Formula  Case  Functional  Remark  Gibbs free energy of the third intermediate (adduct) relative to the separated reactants at 25 °C [kJ/mol]  Gibbs free energy of the fourth transition state (Si-N bond cleavage) relative to the separated reactants at 25 °C [kJ/mol]  G(product complex) − G(separated reactants) at 25 °C [kJ/mol]
rupture of the Si–N linkage upon HF2⁻ attack on Si(NH2)2(OH)–NHSiH3 (a molecular model of silicon nitride) in aqueous media  1 extra explicit H2O, 1 M etchant, associative mechanism  r2SCAN-D4/SMD//B3LYP-D4  this method missed its lab check; with so few waters the separated reactants lie too high, so the etchant seems too reactive  33.4  37.1  -37.2